Within r²SCAN, an Au substitutional on Al (AuAl) in Al₃InP₄ (P-43m) (alloy with ordered site occupancies) (remark: this charge state isn't settled) is found to have an Au–P nearest-neighbour bond length for charge 0 of 2.44 angstrom and an off-center distance of the Au dopant, charge state 0 of 0.04 angstrom.
An Au substitutional on Al (AuAl) in AlGa₃P₄ (P-43m) (alloy with ordered site occupancies) was studied in r²SCAN (remark: this charge state isn't settled), where its Au–P nearest-neighbour bond length for charge +1 equals 2.36 angstrom, its off-center distance of the Au dopant, charge state +1 equals 0.16 angstrom, its Au–P nearest-neighbour bond length for charge 0 equals 2.38 angstrom and its off-center distance of the Au dopant, charge state 0 equals 0.14 angstrom.